Computed values

1. gaseous YCl3(OMe2), name: trichloro(dimethyl ether)yttrium: B2GP-PLYP-D3(BJ)//ωB97X-D3(BJ) (remark: not checked against measurements) vertical ionisation energy (VIE) 10.69 eV, adiabatic IP 9.80 eV, AEA 0.41 eV, vertical photodetachment energy of the anion 1.21 eV
2. gaseous TeOF, name: fluorooxotellurium: ωB97M-V//ωB97X-D3(BJ) (remark: not checked against measurements) vertical ionisation energy (VIE) 9.55 eV, adiabatic IP 9.46 eV, electron affinity at the fixed neutral geometry 1.78 eV, vertical photodetachment energy of the anion 2.09 eV
3. gaseous MoCl3(OEt), name: trichloro(ethoxo)molybdenum: PBE0-D3(BJ)//ωB97X-D3(BJ) (remark: not checked against measurements) vertical ionisation energy (VIE) 8.28 eV, adiabatic IP 7.92 eV, electron affinity at the fixed neutral geometry 1.34 eV, AEA 2.28 eV, vertical photodetachment energy of the anion 3.15 eV
4. gaseous HfEt, name: ethylhafnium: CCSD(T)//ωB97X-D3(BJ) (remark: not checked against measurements) vertical ionisation energy (VIE) 6.37 eV, adiabatic IE with rearrangement upon ionization 6.38 eV
5. gaseous SbI, name: antimony monoiodide: r2SCAN-D4//ωB97X-D3(BJ) (remark: not checked against measurements) vertical ionisation energy (VIE) 8.04 eV, adiabatic IP 8.06 eV, AEA 1.59 eV
6. gaseous B(OH)3, name: trihydroxyborane: r2SCAN-D4//ωB97X-D3(BJ) (remark: not checked against measurements) vertical ionisation energy (VIE) 11.67 eV, adiabatic IP 11.17 eV
7. gaseous ZnCl(dmp), name: chloro(3-dimethylaminopropyl)zinc: r2SCAN-D4//ωB97X-D3(BJ) (remark: not checked against measurements) vertical ionisation energy (VIE) 8.25 eV, adiabatic IP 7.72 eV
8. gaseous AuF, name: gold monofluoride: PBE0-D3(BJ)//ωB97X-D3(BJ) (remark: not checked against measurements; includes a large, rough spin-orbit shift) vertical ionisation energy (VIE) 10.89 eV, adiabatic IP 10.81 eV
9. gaseous TaO2Br, name: bromodioxotantalum: PBE0-D3(BJ)//ωB97X-D3(BJ) (remark: not checked against measurements) vertical ionisation energy (VIE) 10.51 eV, adiabatic IP 10.24 eV, electron affinity at the fixed neutral geometry 2.64 eV, AEA 2.76 eV, vertical photodetachment energy of the anion 3.01 eV
10. gaseous ReI5, name: rhenium pentaiodide: PBE0-D3(BJ)//ωB97X-D3(BJ) (remark: not checked against measurements; includes a large, rough spin-orbit shift) vertical ionisation energy (VIE) 8.04 eV
11. gaseous Al(allyl)Me2, name: (allyl)dimethylaluminium: CCSD(T)//ωB97X-D3(BJ) (remark: not checked against measurements) vertical ionisation energy (VIE) 8.69 eV, adiabatic IP 7.85 eV
12. gaseous AsO2Cl, name: chlorodioxoarsenic: r2SCAN-D4//ωB97X-D3(BJ) (remark: not checked against measurements) vertical ionisation energy (VIE) 11.64 eV, adiabatic IP 11.39 eV, electron affinity at the fixed neutral geometry 1.40 eV, AEA 3.09 eV, vertical photodetachment energy of the anion 3.98 eV
13. gaseous Nb(NtBu)(OH), name: (tert-butylimido)(hydroxo)niobium: B2GP-PLYP-D3(BJ)//ωB97X-D3(BJ) (remark: not checked against measurements; a ground state's spin is unsure) vertical ionisation energy (VIE) 6.45 eV, adiabatic IP 6.13 eV, AEA 0.75 eV, vertical photodetachment energy of the anion 1.00 eV
14. gaseous MnCl, name: manganese monochloride: ωB97M-V//ωB97X-D3(BJ) (remark: not checked against measurements) vertical ionisation energy (VIE) 7.90 eV, adiabatic IP 7.76 eV, electron affinity at the fixed neutral geometry 1.47 eV, AEA 1.54 eV, vertical photodetachment energy of the anion 1.63 eV
15. gaseous ZnH(NEtMe), name: (ethylmethylamido)hydridozinc: CCSD(T)//ωB97X-D3(BJ) (remark: not checked against measurements) vertical ionisation energy (VIE) 7.74 eV, adiabatic IP 7.56 eV
16. gaseous PhPO3H2, name: phenylphosphonic acid: B2GP-PLYP-D3(BJ)//ωB97X-D3(BJ) vertical ionisation energy (VIE) 9.60 eV